| Crystal | Symmetry | System | Method | Defect formation enthalpy at mid-gap EF under the growth conditions most favourable to the defect [eV] |
|---|---|---|---|---|
| beryllia | #160 | point defect Li_Be | the study of a defect (r2SCAN, against HSE06's band edges, with one trapped carrier's self-interaction removed) | -1.22 |